DFT results

compound	case	functional	shortest N–Mo bond length between adsorbate and surface [Å]	longest N–H bond in the adsorbed species [Å]
NH<sub>2</sub>(ads) on PhEt/Mo(321) (PhEt coverage 1.2 nm⁻²)	1.67 nm² cell, PhEt: ethylbenzene	rev-vdW-DF2	2.15	1.03